We ran r²SCAN+U on triclinic trivanadium pentoxide (V3O5) in P-1 and found that its energy of a vacancy of O in a face is 3.25 eV.

We ran r²SCAN on β′-Mg9Si5 and found that its density is 2.20 g/cm³, its energy above competing phases is 70 meV/atom and its cohesive energy is 2.89 eV/atom.

When orthorhombic ZrRhCu in Pnma is calculated with r²SCAN, the formation energy is -0.5 eV per atom.

We ran r²SCAN on tetragonal NiRh2 in I4/mmm (remark: the magnetic order is undecided) and found that its magnetic moment is 0.8 μB per atom.

We ran r²SCAN on trigonal RuAl15C8 in P3m1 and found that its formation energy is 0.0 eV per atom.

When the triclinic Ti7GeNb8Sb8O48(110) surface in P1 is calculated with r²SCAN, the surface energy is 0.9 J/m².

We ran r²SCAN on tetragonal K2MgSnTe4 in I-42m and found that its theoretical least direct gap is 1.39 eV.

When orthorhombic Rh2Cd2B in Cmcm is calculated with r²SCANh, the density is 10.23 g/cm³ and the energy above competing phases is -22 meV/atom.